compound  space group  system  theory  remark  result
elemental silicon  Fd-3m  Hf_i at the 30° Shockley partial, Burgers vector 1/6⟨112⟩, line along ⟨110⟩, glide plane (111), core structure: glide set, with its core atoms paired along the line, one defect per 15.4 Å of line  HSE06 on r²SCAN geometries  the same calculation in r2SCAN missed its lab check  defect–dislocation interaction energy at defect charge q = +1, with attraction counted as positive 0.59 eV; defect–dislocation interaction energy at defect charge q = +2, with attraction counted as positive 0.73 eV; defect–dislocation interaction energy at defect charge q = 0, with attraction counted as positive 0.85 eV
carborundum  P63mc  O_C at the C core of the vacancy-type Frank partial dislocation, polytype 4H, Burgers vector b = 1/4[0001], line sense ⟨11-20⟩, fault lying in (0001), best core structure located, defects 12.3 Å apart along the core  dielectric-dependent r²SCAN hybrid on r²SCAN geometries  the same calculation in r2SCAN missed its lab check in Si  segregation energy from the bulk (charge state +2) to the dislocation core (charge state +1), Fermi level at mid-gap, sign chosen so that positive means attraction 2.45 eV
gallium monoarsenide  F-43m  Sn_Ga at the As core of the 30° Shockley partial dislocation, Burgers vector 1/6⟨112⟩, line along ⟨110⟩, glide plane (111), core structure: glide set, with its core atoms paired along the line, one defect per 16.0 Å of line  dielectric-dependent r²SCAN hybrid on r²SCAN geometries  the same calculation in r2SCAN missed its lab check in Si; the core shifts or is rebuilt, so it depends on the defects' spacing; includes the potential of a charged line, which depends on the cell  segregation energy from the bulk (charge state +1) to the dislocation core (charge state -1), Fermi level at mid-gap, sign chosen so that positive means attraction 0.14 eV
Ge  Fd-3m  interstitial C at the perfect screw dislocation, Burgers vector 1/2⟨110⟩, line along ⟨110⟩, core structure: glide set, reconstructed with a double period, one defect per 16.1 Å of line  r²SCAN  this method missed its lab check in Si; the clean dislocation would itself be charged  defect–dislocation interaction energy at defect charge q = 0, with attraction counted as positive 2.32 eV
gallium(III) antimonide  F-43m  gallium vacancy in the core of the 30° Ga-core Shockley partial, Burgers vector 1/6⟨112⟩, line along ⟨110⟩, glide plane (111), core structure: glide set, with its core atoms paired along the line, one defect per 17.3 Å of line  HSE06 on r²SCAN geometries  the same calculation in r2SCAN missed its lab check in Si; an electronic state is unsure  defect–dislocation interaction energy at defect charge q = 0, with attraction counted as positive 1.45 eV